Simulation summary

When the reaction [C4H9S]* + MoO2(acac)2 → acac* + [C4H9S]MoO2(acac) (MoO2(acac)2 = bis(acetylacetonato)dioxomolybdenum) at a full inhibitor layer of butanethiol (bound by BuSH → C4H9S* + ½ H2; 6.1 per nm²), less one molecule per cell, on clean W(110) (1.48 nm² cell, gas at 10 Pa) is calculated with transition-state theory on optB88-vdW//r2SCAN+rVV10 (remark: not checked against measurements; from a constrained structure, not a true saddle; its electronic state is in doubt; the final products' energy is unknown; the reference layer relaxed to a lower form; with estimated vibrations), the lg(r_net / s⁻¹) per site, competing pathways excluded, T = 150 °C is -40.5, the lg(r_net / s⁻¹) per site, competing pathways excluded, T = 250 °C is -33.9 and the lg(r_net / s⁻¹) per site, competing pathways excluded, T = 350 °C is -29.4.

We ran transition-state theory on rev-vdW-DF2//r2SCAN+rVV10 on the reaction OMe* + RuO4 → RuO4(OMe)* (bound by one of its O in the place of that OMe) on α-cristobalite SiO2(101) with a surface OCH3 density of 4.9 nm⁻² (1.63 nm² cell, gas at 10 Pa) (remark: this method missed its lab check on sticking probabilities; the product can fall back, so it assumes a further step that takes 1 s; with estimated vibrations) and found that its lg(r_net / s⁻¹) per site, competing pathways excluded, T = 150 °C is -23.0, its lg(r_net / s⁻¹) per site, competing pathways excluded, T = 250 °C is -21.2, its lg(r_net / s⁻¹) per site, competing pathways excluded, T = 350 °C is -20.0 and its lg(r_net / s⁻¹) per site, competing pathways excluded, T = 450 °C is -19.1.

We ran transition-state theory on rev-vdW-DF2//r2SCAN+rVV10 on the reaction O-H* + MoO2(acac)2 → O-MoO2(acac)* + Hacac (MoO2(acac)2 = bis(acetylacetonato)dioxomolybdenum) on TiN(111) ending in a complete oxygen layer at the would-be nitrogen sites, with every third O atom bonded to H (1.62 nm² cell, gas at 10 Pa) (remark: this method missed its lab check on sticking probabilities; a structure isn't fully relaxed; includes a rearrangement of the surface; other bonds change too; the path was followed in a higher electronic state) and found that its lg(r_net / s⁻¹) per site, competing pathways excluded, T = 150 °C is -5.4, its lg(r_net / s⁻¹) per site, competing pathways excluded, T = 250 °C is -5.1, its lg(r_net / s⁻¹) per site, competing pathways excluded, T = 350 °C is -4.8 and its lg(r_net / s⁻¹) per site, competing pathways excluded, T = 450 °C is -4.7.

We ran transition-state theory on optB88-vdW//r2SCAN+rVV10 on the reaction O-H* + MoO2Cl2 → O-MoO2Cl* + HCl at a full inhibitor layer of aniline (bound by aniline + NH2* → C6H6N* + NH3; 3.8 per nm²) on aminated monoclinic HfO2(001), with 3.8 bridging NH2 and 3.8 bridging OH per nm² (1.06 nm² cell, gas at 10 Pa) (remark: not checked against measurements; from a constrained structure, not a true saddle; other bonds change too; the slab has a lower form; with estimated vibrations) and found that its lg(r_net / s⁻¹) per site, competing pathways excluded, T = 250 °C is -12.6, its lg(r_net / s⁻¹) per site, competing pathways excluded, T = 400 °C is -10.0 and its lg(r_net / s⁻¹) per site, competing pathways excluded, T = 550 °C is -8.3.